At the harmonic transition-state theory on r2SCAN+rVV10//rev-vdW-DF2 level, the reaction Ru(PhEt)(chd)* → Ru(chd)* + PhEt* on Ru(0001) precovered with 10.1 H per nm² (1.59 nm² cell, PhEt: ethylbenzene, chd: 1,3-cyclohexadiene) (remark: the same calculation in rev-vdW-DF2 missed its lab check on clean surfaces' barriers; the search may have missed a lower arrangement of the layer; the path may rise further; any barrier to entering the layer is left out; only an estimate, as no saddle converged; may be too fast, as any rise to the separated fragments isn't counted) shows a log10 γ (reaction probability per gas-phase collision with the surface, no blocking by the layer, 300 °C) of -0.4. At the harmonic transition-state theory on optB88-vdW//rev-vdW-DF2 level, the reaction HCOOH* → HCOO* + H* on Mo(110) precovered with 2.3 (Cp) per nm² (1.75 nm² cell) (remark: the same calculation in rev-vdW-DF2 missed its lab check on clean surfaces' barriers; any barrier to entering the layer is left out) shows a log10 γ (reaction probability per gas-phase collision with the surface, no blocking by the layer, 300 °C) of 0.0.